DFT results

## Ni3Sb (Pmmn), orientation-averaged, single crystal, fully diffuse surfaces, a < b
r2SCAN with spin–orbit coupling + a Boltzmann size-effect model results
remark: not checked against measurements; its bulk resistivity comes from a calculation that missed its lab check
295 K resistivity of a square nanowire, 5 nm × 5 nm cross-section: 30.7 micro-ohm cm
295 K resistivity of a square nanowire, 10 nm × 10 nm cross-section: 21.2 micro-ohm cm
295 K resistivity of a square nanowire, 20 nm × 20 nm cross-section: 16.5 micro-ohm cm
295 K resistivity of a square nanowire, 50 nm × 50 nm cross-section: 13.9 micro-ohm cm

## Pt5Ca (P6/mmm), orientation-averaged, single crystal, diffuse surface scattering (p = 0)
RPBE + a Boltzmann size-effect model results
remark: not checked against measurements; its bulk resistivity comes from a calculation that missed its lab check
295 K resistivity of a square nanowire, 5 nm × 5 nm cross-section: 45.4 micro-ohm cm
295 K resistivity of a square nanowire, 10 nm × 10 nm cross-section: 32.2 micro-ohm cm
295 K resistivity of a square nanowire, 20 nm × 20 nm cross-section: 25.6 micro-ohm cm
295 K resistivity of a square nanowire, 50 nm × 50 nm cross-section: 21.9 micro-ohm cm

## CrB-type calcium monosilicide, J ⟂ [10-1] within the (101) surface plane, single crystal, Fuchs-Sondheimer-type diffuse surfaces with p = 0
r2SCAN + a Boltzmann size-effect model results
remark: not checked against measurements; its bulk resistivity comes from a calculation that missed its lab check
295 K resistivity of a square nanowire, 5 nm × 5 nm cross-section: 183 micro-ohm cm
295 K resistivity of a square nanowire, 10 nm × 10 nm cross-section: 125 micro-ohm cm
295 K resistivity of a square nanowire, 20 nm × 20 nm cross-section: 94.4 micro-ohm cm

## Be2Nb3 (P4/mbm), orientation-averaged, single crystal, diffuse surface scattering (p = 0)
r2SCAN + a Boltzmann size-effect model results
remark: not checked against measurements; its bulk resistivity comes from a calculation that missed its lab check
295 K resistivity of a square nanowire, 5 nm × 5 nm cross-section: 60.3 micro-ohm cm
295 K resistivity of a square nanowire, 10 nm × 10 nm cross-section: 50.6 micro-ohm cm
295 K resistivity of a square nanowire, 20 nm × 20 nm cross-section: 46.0 micro-ohm cm
295 K resistivity of a square nanowire, 50 nm × 50 nm cross-section: 43.4 micro-ohm cm

## Au2Y (I4/mmm), J ⟂ [1-10] within the (111) surface plane, single crystal, Fuchs-Sondheimer-type diffuse surfaces with p = 0
r2SCAN + a Boltzmann size-effect model results
remark: not checked against measurements; its bulk resistivity comes from a calculation that missed its lab check
295 K resistivity of a square nanowire, 5 nm × 5 nm cross-section: 33.7 micro-ohm cm
295 K resistivity of a square nanowire, 10 nm × 10 nm cross-section: 21.5 micro-ohm cm
295 K resistivity of a square nanowire, 20 nm × 20 nm cross-section: 15.3 micro-ohm cm

## L12 LiAl3, (111)-oriented single crystal, current direction [10-1], completely diffuse boundary scattering at the surfaces
r2SCAN + a Boltzmann size-effect model results
remark: not checked against measurements; its bulk resistivity comes from a calculation that missed its lab check
295 K resistivity of a square nanowire, 5 nm × 5 nm cross-section: 17.9 micro-ohm cm
295 K resistivity of a square nanowire, 10 nm × 10 nm cross-section: 11.5 micro-ohm cm
295 K resistivity of a square nanowire, 20 nm × 20 nm cross-section: 8.12 micro-ohm cm

## S-MgCuAl2, orientation-averaged, single crystal, diffuse surface scattering (p = 0)
RPBE + a Boltzmann size-effect model results
remark: not checked against measurements; its bulk resistivity comes from a calculation that missed its lab check
295 K resistivity of a square nanowire, 5 nm × 5 nm cross-section: 32.8 micro-ohm cm
295 K resistivity of a square nanowire, 10 nm × 10 nm cross-section: 19.9 micro-ohm cm
295 K resistivity of a square nanowire, 20 nm × 20 nm cross-section: 13.3 micro-ohm cm
295 K resistivity of a square nanowire, 50 nm × 50 nm cross-section: 9.25 micro-ohm cm

## CrB-type yttrium monosilicide, (011)-oriented single crystal, current direction [100], completely diffuse boundary scattering at the surfaces
r2SCAN + a Boltzmann size-effect model results
remark: not checked against measurements; its bulk resistivity comes from a calculation that missed its lab check
295 K resistivity of a square nanowire, 5 nm × 5 nm cross-section: 225 micro-ohm cm
295 K resistivity of a square nanowire, 10 nm × 10 nm cross-section: 147 micro-ohm cm
295 K resistivity of a square nanowire, 20 nm × 20 nm cross-section: 109 micro-ohm cm

## B2 GaRu, J ⟂ [001] within the (110) surface plane, single crystal, Fuchs-Sondheimer-type diffuse surfaces with p = 0
r2SCAN + a Boltzmann size-effect model results
remark: not checked against measurements; its bulk resistivity comes from a calculation that missed its lab check
295 K resistivity of a square nanowire, 5 nm × 5 nm cross-section: 22.1 micro-ohm cm
295 K resistivity of a square nanowire, 10 nm × 10 nm cross-section: 16.0 micro-ohm cm
295 K resistivity of a square nanowire, 20 nm × 20 nm cross-section: 13.0 micro-ohm cm

## WC-type tantalum(III) nitride, J ⟂ [-12-10] within the (10-11) surface plane, single crystal, Fuchs-Sondheimer-type diffuse surfaces with p = 0
r2SCAN + a Boltzmann size-effect model results
remark: not checked against measurements; its bulk resistivity comes from a calculation that missed its lab check
295 K resistivity of a square nanowire, 5 nm × 5 nm cross-section: 710 micro-ohm cm
295 K resistivity of a square nanowire, 10 nm × 10 nm cross-section: 385 micro-ohm cm
295 K resistivity of a square nanowire, 20 nm × 20 nm cross-section: 219 micro-ohm cm

## body-centered tetragonal indium metal, (110)-oriented single crystal, current direction [1-11], completely diffuse boundary scattering at the surfaces
r2SCAN + a Boltzmann size-effect model results
remark: not checked against measurements
295 K resistivity of a square nanowire, 5 nm × 5 nm cross-section: 25.5 micro-ohm cm
295 K resistivity of a square nanowire, 10 nm × 10 nm cross-section: 17.3 micro-ohm cm
295 K resistivity of a square nanowire, 20 nm × 20 nm cross-section: 13.4 micro-ohm cm

## CaAl4 (I4/mmm), orientation-averaged, single crystal, diffuse surface scattering (p = 0)
RPBE + a Boltzmann size-effect model results
remark: not checked against measurements; its bulk resistivity comes from a calculation that missed its lab check
295 K resistivity of a square nanowire, 5 nm × 5 nm cross-section: 80.2 micro-ohm cm
295 K resistivity of a square nanowire, 10 nm × 10 nm cross-section: 55.6 micro-ohm cm
295 K resistivity of a square nanowire, 20 nm × 20 nm cross-section: 43.1 micro-ohm cm
295 K resistivity of a square nanowire, 50 nm × 50 nm cross-section: 35.9 micro-ohm cm

## delta-Ga3Ni5, (101)-oriented top face, current lying in the (101) plane and normal to [010], single-crystalline, specularity p = 0, a axis shorter than b
r2SCAN + a Boltzmann size-effect model results
remark: not checked against measurements; its bulk resistivity comes from a calculation that missed its lab check
295 K resistivity of a square nanowire, 5 nm × 5 nm cross-section: 32.5 micro-ohm cm
295 K resistivity of a square nanowire, 10 nm × 10 nm cross-section: 22.4 micro-ohm cm
295 K resistivity of a square nanowire, 20 nm × 20 nm cross-section: 17.0 micro-ohm cm

## B20 cobalt monosilicide (P213), (110)-oriented single crystal, current direction [001], completely diffuse boundary scattering at the surfaces
r2SCAN + a Boltzmann size-effect model results
remark: not checked against measurements; its bulk resistivity comes from a calculation that missed its lab check; leaves out conduction by topological surface states
295 K resistivity of a square nanowire, 5 nm × 5 nm cross-section: 359 micro-ohm cm
295 K resistivity of a square nanowire, 10 nm × 10 nm cross-section: 232 micro-ohm cm
295 K resistivity of a square nanowire, 20 nm × 20 nm cross-section: 159 micro-ohm cm

## AlZr2 (I4/mcm), J ⟂ [100] within the (001) surface plane, single crystal, Fuchs-Sondheimer-type diffuse surfaces with p = 0
r2SCAN + a Boltzmann size-effect model results
remark: not checked against measurements; its bulk resistivity comes from a calculation that missed its lab check
295 K resistivity of a square nanowire, 5 nm × 5 nm cross-section: 78.6 micro-ohm cm
295 K resistivity of a square nanowire, 10 nm × 10 nm cross-section: 64.8 micro-ohm cm
295 K resistivity of a square nanowire, 20 nm × 20 nm cross-section: 58.2 micro-ohm cm

## Cu4MgY (F-43m), J ⟂ [10-1] within the (111) surface plane, single crystal, Fuchs-Sondheimer-type diffuse surfaces with p = 0
r2SCAN + a Boltzmann size-effect model results
remark: not checked against measurements; its bulk resistivity comes from a calculation that missed its lab check
295 K resistivity of a square nanowire, 5 nm × 5 nm cross-section: 42.7 micro-ohm cm
295 K resistivity of a square nanowire, 10 nm × 10 nm cross-section: 27.5 micro-ohm cm
295 K resistivity of a square nanowire, 20 nm × 20 nm cross-section: 20.0 micro-ohm cm

## AlTa3C2 MAX phase, (10-11)-oriented single crystal, current direction [-12-10], completely diffuse boundary scattering at the surfaces
r2SCAN + a Boltzmann size-effect model results
remark: not checked against measurements; its bulk resistivity comes from a calculation that missed its lab check
295 K resistivity of a square nanowire, 5 nm × 5 nm cross-section: 143 micro-ohm cm
295 K resistivity of a square nanowire, 10 nm × 10 nm cross-section: 84.8 micro-ohm cm
295 K resistivity of a square nanowire, 20 nm × 20 nm cross-section: 54.7 micro-ohm cm

## D022 NbPd3 (I4/mmm), (100) top surface, current in that plane and perpendicular to [010], single crystal with fully diffuse surfaces
r2SCAN + a Boltzmann size-effect model results
remark: not checked against measurements; its bulk resistivity comes from a calculation that missed its lab check
295 K resistivity of a square nanowire, 5 nm × 5 nm cross-section: 70.8 micro-ohm cm
295 K resistivity of a square nanowire, 10 nm × 10 nm cross-section: 45.1 micro-ohm cm
295 K resistivity of a square nanowire, 20 nm × 20 nm cross-section: 31.9 micro-ohm cm

## B2 ruthenium monoaluminide (Pm-3m), orientation-averaged, single crystal, diffuse surface scattering (p = 0)
r2SCAN with spin–orbit coupling + a Boltzmann size-effect model results
remark: not checked against measurements; its bulk resistivity comes from a calculation that missed its lab check
295 K resistivity of a square nanowire, 5 nm × 5 nm cross-section: 18.6 micro-ohm cm
295 K resistivity of a square nanowire, 10 nm × 10 nm cross-section: 12.7 micro-ohm cm
295 K resistivity of a square nanowire, 20 nm × 20 nm cross-section: 9.67 micro-ohm cm
295 K resistivity of a square nanowire, 50 nm × 50 nm cross-section: 7.96 micro-ohm cm

## VIr3 (Pm-3m), (111) top surface, current in that plane and perpendicular to [10-1], single crystal with fully diffuse surfaces
r2SCAN + a Boltzmann size-effect model results
remark: not checked against measurements; its bulk resistivity comes from a calculation that missed its lab check
295 K resistivity of a square nanowire, 5 nm × 5 nm cross-section: 31.5 micro-ohm cm
295 K resistivity of a square nanowire, 10 nm × 10 nm cross-section: 21.3 micro-ohm cm
295 K resistivity of a square nanowire, 20 nm × 20 nm cross-section: 16.0 micro-ohm cm

## Ni4LuB (P6/mmm), orientation-averaged, single crystal, diffuse surface scattering (p = 0)
r2SCAN + a Boltzmann size-effect model results
remark: not checked against measurements; its bulk resistivity comes from a calculation that missed its lab check
295 K resistivity of a square nanowire, 5 nm × 5 nm cross-section: 59.0 micro-ohm cm
295 K resistivity of a square nanowire, 10 nm × 10 nm cross-section: 39.8 micro-ohm cm
295 K resistivity of a square nanowire, 20 nm × 20 nm cross-section: 30.0 micro-ohm cm
295 K resistivity of a square nanowire, 50 nm × 50 nm cross-section: 24.3 micro-ohm cm

## Mg2Cu3Si (P63/mmc), (11-20) top surface, current along [0001], single crystal with fully diffuse surfaces
r2SCAN + a Boltzmann size-effect model results
remark: not checked against measurements; its bulk resistivity comes from a calculation that missed its lab check
295 K resistivity of a square nanowire, 5 nm × 5 nm cross-section: 16.9 micro-ohm cm
295 K resistivity of a square nanowire, 10 nm × 10 nm cross-section: 10.7 micro-ohm cm
295 K resistivity of a square nanowire, 20 nm × 20 nm cross-section: 7.52 micro-ohm cm

## Ag2CaGe2 (I4/mmm), (110)-oriented single crystal, current direction [1-10], completely diffuse boundary scattering at the surfaces
r2SCAN + a Boltzmann size-effect model results
remark: not checked against measurements; its bulk resistivity comes from a calculation that missed its lab check
295 K resistivity of a square nanowire, 5 nm × 5 nm cross-section: 54.1 micro-ohm cm
295 K resistivity of a square nanowire, 10 nm × 10 nm cross-section: 33.6 micro-ohm cm
295 K resistivity of a square nanowire, 20 nm × 20 nm cross-section: 23.3 micro-ohm cm

## Ni2CaP2 (I4/mmm), (101)-oriented single crystal, current direction [010], completely diffuse boundary scattering at the surfaces
r2SCAN + a Boltzmann size-effect model results
remark: not checked against measurements; its bulk resistivity comes from a calculation that missed its lab check
295 K resistivity of a square nanowire, 5 nm × 5 nm cross-section: 48.9 micro-ohm cm
295 K resistivity of a square nanowire, 10 nm × 10 nm cross-section: 33.5 micro-ohm cm
295 K resistivity of a square nanowire, 20 nm × 20 nm cross-section: 25.6 micro-ohm cm